Simulation summary

Within r2SCAN meta-GGA, the chromium ruthenium silicide CrRu$_3$Si$_3$ [Pnma] is found to have a net magnetic moment μ of 0.00 Bohr magnetons per atom. Mn$_5$Si$_3$C [P6$_3$/mcm] was studied in r2SCAN meta-GGA, where its heat of formation equals -0.25 eV/atom. ZnInMoO₄ [Imma, orthorhombic] was studied in r2SCAN+U, where its heat of formation equals -1.85 eV/atom. Bi$_2$Se$_3$ (bismuth triselenide) [Fd$\bar{3}$m] was studied in HSE06 hybrid DFT, where its theoretical minimum direct energy gap equals 1.31 eV. Experiment gives Bi2Se3 (tetradymite, R-3m) a band gap of 0.27 eV (298 K).